Calculations on a vacancy–S defect pair (V(Zn)–S(O)) in wurtzite zinc oxide in P6₃mc (charge -1, spin 1/2, about Cs symmetry, nucleus: Zn with 4 O at 1.90 to 2.03 Å, 4.14 Å from the atom with the most spin, mean of 2 alike) with DFT-HSE06 (remark: this charge is never the stable one) yield a ⁶⁷Zn quadrupolar coupling constant C_Q of -15.2 MHz, an EFG asymmetry parameter η of 0.73, a N↑ − N↓ in the atom's Voronoi cell of 0.001 electrons, a net s-electron spin within the atom's projector augmented-wave sphere of -0.001 electrons and an integrated d spin density inside the atomic PAW sphere of 0.002 electrons.